Computed values

PBE0-D3(BJ)/SMD//B3LYP-D4 with 12 explicit outer waters predicts that the aqueous equilibrium [Si(OH)4] + C6H6O ⇌ [Si(C6H5O)(OH)3] + H2O (ligand, in any protonation state: phenolate) (remark: not checked against measurements, and ωB97M-V/SMD's mean absolute error on binding constants is 1.8 log units) has a decadic logarithm of Keq at 25 °C of -2.4.
ωB97M-V/C-PCM//B3LYP-D4 with no outer waters gives the aqueous equilibrium [Ge(OH)4] + C2H5NO2 ⇌ [Ge(C2H4NO2)(OH)3] + H2O (ligand, in any protonation state: acetohydroxamate) (remark: not checked against measurements, and ωB97M-V/SMD's mean absolute error on binding constants is 8.1 log units) a decadic logarithm of Keq at 25 °C of 2.7.
ωB97M-V/SMD//B3LYP-D4 with no outer waters and a literature proton hydration energy predicts that the aqueous-phase conversion of [PtCl₂(OH)₂(H₂O)₂] to [PtCl₃(OH)(H₂O)₂] with uptake of Cl⁻ and H⁺ and release of H₂O (remark: not checked against measurements, and ωB97M-V/SMD's mean absolute error on binding constants is 8.1 log units) has a decadic logarithm of Keq at 25 °C of 9.6 and a ΔrG° at 25 °C of -55.0 kJ/mol.
r2SCAN-D4/SMD//B3LYP-D4 with no outer waters predicts that the formation of [Sn(NH₃)(OH)₄(H₂O)] and H₂O from [Sn(OH)₄(H₂O)₂] and NH₃ in aqueous solution (remark: not checked against measurements, and ωB97M-V/SMD's mean absolute error on binding constants is 8.1 log units) has a decadic logarithm of Keq at 25 °C of 5.6.
ωB97M-V/C-PCM//B3LYP-D4 with no outer waters and a literature proton hydration energy predicts that the aqueous-phase conversion of [TaO(OH)₃(H₂O)₂] to [TaCl(OH)₄(H₂O)] with uptake of Cl⁻ and H⁺ and release of H₂O (remark: not checked against measurements, and ωB97M-V/SMD's mean absolute error on binding constants is 8.1 log units) has a decadic logarithm of Keq at 25 °C of 6.2.
r2SCAN-D4/SMD//B3LYP-D4 with no outer waters predicts that [NbO(OH)₄(H₂O)]⁻ + H₂O₂ = [NbO(O₂)(OH)₂(H₂O)₂]⁻ + H₂O (aqueous) (ligand, in any protonation state: peroxide) (remark: not checked against measurements, and ωB97M-V/SMD's mean absolute error on binding constants is 8.1 log units) has a decadic logarithm of Keq at 25 °C of 7.3.
ωB97M-V/SMD//B3LYP-D4 with 12 explicit outer waters predicts that [VO₂(OH)₂]⁻ + C₂H₂O₄ = [VO₂(C₂O₄)(H₂O)]⁻ + H₂O (aqueous) (ligand, in any protonation state: oxalate) (remark: not checked against measurements, and ωB97M-V/SMD's mean absolute error on binding constants is 1.8 log units) has a decadic logarithm of Keq at 25 °C of 8.1 and a ΔrG° at 25 °C of -46.1 kJ/mol.
ωB97M-V/C-PCM//B3LYP-D4 with no outer waters gives the aqueous equilibrium [Sb(OH)3] + C5H8O2 ⇌ [Sb(C5H7O2)(OH)2] + H2O (ligand, in any protonation state: acetylacetonate) (remark: not checked against measurements, and ωB97M-V/SMD's mean absolute error on binding constants is 8.1 log units) a decadic logarithm of Keq at 25 °C of -1.5.